| compound | system | method | remark | result |
|---|---|---|---|---|
| aqueous cleavage of the Si-Ge bond of SiH2-Ge on an edge of a ten-atom cage cut from silicon and capped with H, as on a (100) face, with Si elsewhere (a cluster model of SiGe) by HF | associative pathway, 3 additional explicit waters, etchant concentration 1 mol/L | LC-ωPBE-D3(BJ)/SMD//B3LYP-D4 | this method missed its lab check; rough, as its top isn't a saddle; ωB97M-V's barriers for Ge and SiGe are far above those from measured etch rates | effective activation Gibbs energy at 25 °C (maximum rise above the lowest preceding minimum, reactants included) 121.9 kJ mol⁻¹; log₁₀(k_TST/s⁻¹) per bond (25 °C, [etchant] = 1 M) -8.6 |
| O vacancy with 2 N in place of 2 O beside it near the interface of amorphous La₂O₃ on amorphous SiO₂ | 0.5 Å into the a-La₂O₃ from interface 1 | TASK | one site in one model; involves a charge at which the stack's own anions bond to each other; the same calculation in HSE06 missed its lab check | +2/0 CTL referenced to the VBM of amorphous La₂O₃ 0.68 eV |
| amorphous In-Ga-Zn-O (In:Ga:Zn = 2:1:3) | In atom (bonded to 6 O; 2.31 Å from the defect) at an O vacancy with one H 3.7 Å away (charge +1; as H on metal; the missing O was bonded to 3 In and 2 Zn; the metals nearest to the vacant site are Zn at 2.2 Å, In at 2.2 Å, In at 2.3 Å, In at 2.5 Å and Zn at 2.5 Å) | HSE06 on r2SCAN geometries | such values missed their lab check, which had only other elements; a learned potential made the glass | C_Q(¹¹⁵In) -137 MHz |
| reactant-side complex (gas-phase protolysis, Ti(CH₃)Cl₃ + N₂H₄ → Ti(NH₂NH)(CH₃)Cl₂ + HCl) | spin multiplicity 1 | ωB97X-D3(BJ) | - | d(H–Cl) for the bond formed by the reaction 2.54 angstrom; H–Cl Mayer BO (bond made in the reaction) 0.05 |